Calculated properties

formula	symmetry	system	theory	remark	result
SnSSe	P2₁/m	2D form, N = 3 layers	PBEsol+D3(BJ)	-	computed smallest valence-to-conduction band gap at the same k-point 0.888 eV
TiNbAl₆	C2/m	Al-site Zn (next to 8 Al, 1 Nb and 3 Ti), 8.33% Zn substitution	PBEsol	-	a-axis length 9.406 Å; cell length b 3.797 Å; unit-cell edge length c 7.610 Å; mean distance between the dopant and its 12 nearest neighbours 2.792 Å; volumetric strain based on volume per atom -0.512 %
ordered AlAs₀.₂₅P₀.₇₅	Pm	-	LDA	-	hole effective mass (harmonic mean over directions) 0.209 m0; maximum zone-centre phonon frequency ω_max of the modelled cell 454.6 1/cm; excess enthalpy over a mechanical mixture of R3̄m AlP and R3̄m AlAs 10.96 meV per atom
ScTaC₂	R3̄m	Ta-site Zr, 1 of 7 replaced	PBEsol	-	energy of substitution 0.41 eV
L11 PtCu	R3̄m	(101̄0)-oriented surface, t_film = 5.5 Å	PBE	-	vacuum work function 5.07 eV
La₂O₃ (lanthana)	C2/m	neutral missing La atom, biaxially strained by -2.4% in the (101̄0) plane, supercell of 30 atoms, oxygen-rich	r2SCAN	-	defect formation energy 3.38 eV
ordered PbS₀.₅Se₀.₅	R3̄m	Se-site Sb, 1 of 7 replaced	optB88-vdW	doubtful	energy of substitution 1.85 eV
SrCu₂Sb₂	P4/nmm	(110)-oriented surface, t_film = 4.5 Å	WC	-	vacuum work function 3.76 eV
MnPS3	C2/m	sheet, 1 layer	rev-vdW-DF2	not the ground state	heat of formation -0.40 eV/atom
WReO₆	P4/mmm	neutral missing Re atom, simulation box of 32 atoms	PBEsol	doubtful	near-Fermi-level density of states (DOS, window half-width ≈ 0.4 eV) 0.444 states/eV per atom
monoclinic zirconium dioxide	P2₁/c	(001)-oriented surface, t_film = 10.4 Å	PBEsol	-	mean nearest-neighbour distance 2.019 Å; film thickness measured between the outermost atomic centers 9.969 Å; smallest interatomic separation 1.966 Å
Al4SiO8	C2/m	neutral O interstitial, 26-atom cell, from the pure elements	PBEsol+D3	-	defect formation energy 1.59 eV